When the reaction Al(CH3)3* + MoO2Br2* → Al(CH3)3Br* + MoO2Br* on Mo(111) is calculated with r2SCAN+rVV10//rev-vdW-DF2 (remark: the same calculation in rev-vdW-DF2 missed its lab check; close to its periodic image, so may depend on the cell's size; a much lower path may exist; only an estimate, as no saddle converged; further bonds break past the saddle), the E_act vs. separately adsorbed reactants is 2.66 eV.

When gaseous SiCl2(SH)⁺ (singlet, cation of: dichloro(sulfanyl)silicon) is calculated with ωB97X-D3(BJ), the zero-point energy correction is 0.397 eV, the min. harmonic vib. freq. is 166 1/cm and the highest harmonic frequency is 2705 1/cm.

We ran RPBE on the Σ3 (110) twist grain boundary in fcc Ir (remark: the same calculation in r2SCAN missed its lab check) and found that its grain boundary energy is 1.195 J m-2.

When the C2H5* → CH3* + CH2* step on the Si-terminated PtSi(011) surface, indexed with b < a < c is calculated with r2SCAN+rVV10//rev-vdW-DF2 (remark: not checked against measurements), the surface reaction energy ΔE, each adsorbate in its own cell is 0.22 eV.